Sn2Ge5Se7 [C2/m], uniaxial [001] strain of -1% / SevenNet-l3i5 (machine-learned potential) / volume: 24.3 Å³ per atom
L12-ordered NiPt3 / PBE (remark: not the ground state) / volume: 14.6 Å³ per atom